Task: estimate the DFT (PBEsol) result for Mg2SSe (R-3m) (-1.2% biaxial strain in the (11-20) plane).
Answer: theoretical band gap 1.9 eV

Q: What does DFT (PBEsol) give for KNaTa<sub>2</sub>O<sub>6</sub> (P4/mmm)?
A: The theoretical band gap is 2.2 eV.

In the lab, unstrained Ta2O5 (phase not stated) shows a band gap of 4.0 eV.
Q: What does DFT-LDA give for Ta<sub>2</sub>O<sub>5</sub> (C2/m) ((001) in-plane biaxial strain of -0.5%)?
A: The theoretical band gap is 2.0 eV.

Q: What does DFT-LDA give for CoNiSi<sub>4</sub> (R-3m) ((0001) in-plane biaxial strain of -1.6%)?
A: The theoretical band gap is 0.0 eV.